HSE06+D3 predicts that an atomically thin sheet of GeSbSe [C2/m, monoclinic] (2-layer stack) has an E_vac − E_CBM of 4.12 eV.
PBEsol gives Nb6SeS [Pm-3, cubic] a theoretical band-gap energy of 0.00 eV.
r2SCAN predicts that a neutral vacancy on the Na sublattice in NaBiF6 (sodium hexafluorobismuthate) [R-3, rhombohedral] (32-atom simulation cell) has a total magnetization of the cell of 1 μ_B and a max. atomic spin moment ms of 0.116 μ_B.
PBEsol gives the (110) facet of K2MnHgCl6 [P-1, triclinic] (3.6 Å thick layer) (remark: not the ground state) a surface formation energy of 0.15 J/m2.
TASK predicts that W [Pm-3n] has a density of states within about 0.4 eV of the Fermi energy of 0.345 states/eV per atom.
PET-MAD-S 1.6 (machine-learned potential) gives TaRu6Ga5 [Cmmm] a volume per atom of 13.9 Å³/atom.
optPBE-vdW predicts that a Hg atom occupying an In lattice site in CaInCl3 [Cmcm, orthorhombic] (1 of 6 replaced) has a total magnetization of the cell of 1 μ_B and a max. atomic spin moment ms of 0.403 μ_B.
r2SCAN gives the (010) facet of Ti7Nb3 [C2/m, monoclinic] (9.2 Å thick layer) (remark: doubtful: it includes the strain energy of another functional's geometry) a surface formation energy of 2.01 J/m2.